crystal  symmetry  case  functional  remark  result
Ti2In5  P4/mbm  Hg dopant on an In site (HgIn) (site 1 of 2), 1 in every 20 substituted  r²SCAN  -  unit-cell parameter a 10.04 Å; unit-cell parameter c 2.982 Å; ⟨d⟩ from the doped site to its 10 NNs 2.971 Å; per-atom volume change ΔV/V_0 -0.110 %
Ba6IrO2  C2/m  -  MGGAC  -  density of states within about 0.4 eV of the Fermi energy 0.671 states/eV per atom
TiVO4  P21/m  (010) face, film 11.0 angstroms in thickness  mBEEF  -  E_vac − E_VBM 5.86 eV
CsPbAs  R3m  -  PET-OMAD-S+D3(BJ) (machine-learned potential)  -  B_0 26 GPa
CrW5B8  C2  -  GGA-PBEsol  -  average distance from Cr to its 7 nearest neighbors 2.258 Å; average distance from W to its 7 nearest neighbors 2.323 Å
6H-BaFeO3  P63/mmc  -  r2SCAN+rVV10  -  density of states within about 0.4 eV of the Fermi energy 0.233 states/eV per atom; spin polarisation in the vicinity of the Fermi level -90.68 %; max. atomic spin moment m_s 3.767 Bohr magnetons
In6Ga2Bi  C2/m  -  GGA-PBEsol  without LO-TO splitting  ω_max(Γ) 111 cm⁻¹
In5NP4  R3m  -  PET-MAD-S 1.6+D3(BJ) (machine-learned potential)  -  atomic volume 23.2 Å³ per atom
Pd2NiTe2  Ibam  (010) surface, 22.5 Å film  HSE  doubtful: it includes the strain energy of another functional's geometry  surface energy γ 0.17 J m-2
LaRhPdP2  P4/nmm  (100) surface, 4.2 Å film  GGA-PBEsol  -  density of states within about 0.2 eV of the Fermi energy 0.871 states/eV per atom
ScAl2N3  Cm  neutral missing N atom (VN) (site 1 of 6), 36 atoms per supercell  r²SCAN  -  average outward movement of the atoms coordinating the defect site -0.073 Å; largest atomic shift in the host crystal 0.102 Å
Ta2NbMo3  P4/mmm  (110) surface, 9.0 Å film  r²SCAN  -  calculated band gap E_g 0.00 eV
InGa2BAs4  Cm  (010) surface, 5.9 Å film  mBEEF  -  E_vac − E_VBM 5.38 eV
zinc-blende ZnS  F-43m  Re dopant on a Zn site (ReZn), with 12.5% rhenium  GGA-PBEsol  -  net spin magnetization integrated over the cell 0.921 Bohr magnetons; max. atomic spin moment m_s 0.397 Bohr magnetons
SrAgSi  I-4m2  neutral Si antisite on the Ag site (SiAg), 30-atom cell, chemical potentials of the pure elements  HSE  doubtful: it includes the strain energy of another functional's geometry  energy of formation -0.78 eV
LaRhNP  P4/nmm  (100) surface, 3.9 Å film  HSE  doubtful: it includes the strain energy of another functional's geometry  surface energy γ 1.23 J m-2